Calculated properties

- MgZnYSi2 in Pmmm: DFT-PBEsol (remark: doubtful: the cell and its end members may not have kept one structure) energy of mixing from Mg2YSi2 and Zn2YSi2 in the P4/mmm structure -17.96 meV/atom